optB88-vdW predicts that B1 potassium iodide has a TO phonon at Γ of 108 cm⁻¹. Experiment gives it a zone-centre TO phonon of 98.2 cm⁻¹.

r²SCANh predicts that c-boron nitride has a TO phonon at Γ of 1061 cm⁻¹. Experiment gives it a zone-centre TO phonon of 1065 cm⁻¹ (zincblende, 298 K, Raman microprobe).

PBEsol predicts that β-manganese sulfide has a TO phonon at Γ of 310 cm⁻¹.

vdW-DF-cx gives rocksalt sodium fluoride (Fm-3m, No. 225) a TO phonon at Γ of 238 cm⁻¹. Experimentally, NaF (Fm-3m) has a zone-centre TO phonon of 239 cm⁻¹ (table mostly at 300 K).